When Ba$_{2}$CaAu [P4/mmm, no. 123] is calculated with HSE06 (remark: without LO-TO splitting), the highest Γ-point phonon frequency is 110 cm^-1. When TaGaSCl4 [C2] is calculated with rVV10, the hole effective mass m$_{h}$* harmonically averaged over directions is 0.700 m0, the arithmetic mean of the Voigt and Reuss shear moduli is 6.84 GPa, the polycrystalline Young's modulus (Hill) is 18.29 GPa and the ν (Hill average) is 0.336. We ran MACE-MPA-0 (machine-learned potential) on Cu$_{3}$C [P6$_{3}$22, no. 182] and found that its bulk modulus B$_{0}$ is 125 GPa. When Ca$_{2}$OPo [P4/nmm, no. 129] is calculated with PBEsol, the calculated energy gap is 1.59 eV. We ran CHGNet 0.3.0+D3(BJ) (machine-learned potential) on aluminium trichloride [R-3] (under 6 GPa pressure) (remark: without LO-TO splitting) and found that its highest Γ-point phonon frequency is 427 cm^-1. When HfRhNiZn [I-4m2, no. 119] is calculated with HSE06, the bulk modulus B$_{0}$ is 176 GPa. When Sr2SbCl [R-3m] is calculated with HSE06, the calculated energy gap is 1.60 eV. We ran PET-OMAD-S (machine-learned potential) on CuHg$_{2}$AlS$_{4}$ [I-4, no. 82] and found that its formation energy from the elements is -0.51 eV atom⁻¹. When HfSn$_{3}$O$_{8}$ [Pm, no. 6] (lattice fixed to that of HfTi$_{3}$O$_{8}$) is calculated with PBEsol, the static dielectric constant κ is 7.0. We ran PBEsol on NaCdIrH$_{6}$ [F-43m, no. 216] (at 2.5 GPa) and found that its cell volume per atom is 8.8 Å³ per atom. Experimentally, unstrained Ag (phase not stated) has a band gap of 0 eV (a metal, no gap). When hcp Ag [P6$_{3}$/mmc, no. 194] ((11-20) plane strained biaxially by +2%, remaining dimensions unchanged) is calculated with r2SCAN, the calculated energy gap is 0.00 eV. When Ti3Te2 [I4/mmm] is calculated with optB88-vdW, the average DOS within approximately ±0.2 eV of the Fermi level is 0.830 states/eV per atom. When ScNbRh$_{4}$ [F-43m, no. 216] is calculated with PET-OMat-S (machine-learned potential), the cell volume per atom is 16.1 Å³ per atom. We ran HSE12 on ordered Cd$_{0.5}$Hg$_{0.5}$S$_{0.5}$Te$_{0.5}$ [Cm, no. 8] (+3.6% [010]/[001] shear strain) and found that its calculated energy gap is 0.90 eV. We ran PBEsol on Ru$_{2}$CuAl$_{3}$ [P4/mmm, no. 123] and found that its cell volume per atom is 13.1 Å³ per atom. When PbS$_{2}$ [I4/mcm, no. 140] (uniaxially strained by +3.6% along [100], zero transverse strain) is calculated with PBEsol, the strain energy per atom is 7.188 meV/atom and the uniaxial stress (tension positive) is 2.681 GPa.